{"compound": "a free-standing (111) film of 4 cation layers cut from polar orthorhombic (Pca21) Hf0.5Zr0.5O2", "system": "polar axis c, Hf and Zr in alternate planes, with 4 H2O taken up on each face and 1 × (H⁺ taken off on the positive face and H⁺ added on the negative face) per 45 Å² cell", "method": "r2SCAN on r2SCAN+rVV10 geometries", "remark": "not checked against measurements; some molecules are loosely bound and turn easily; sensitive to the arrangement of H", "vacuum level difference between the polar faces (positive minus negative) [eV]": 0.95}